First-principles data

Calculations on the etch step (*O)Si(OH)3 + H2O(g) + H2O(g) → *OH + H2O(g) + Si(OH)4(g) (H2O breaking the last Si-O back bond, with a second H2O as the proton's relay; once the site has reacted with 2 H2O) on hydroxylated low-cristobalite SiO2(101) with 4.9 non-geminal silanols per nm² (in-plane supercell area: 1.63 nm2) with r²SCAN+rVV10 yield a length of the new O-H bond in the product of 0.97 Å.